Computed values

crystal  space group  system  functional  density of electronic states g(E) within roughly 0.2 eV on either side of the Fermi level [states/eV per atom]
Zr4AuAs  P4/mcc  (101) surface, 4.2 Å film  r2SCAN+SOC  1.060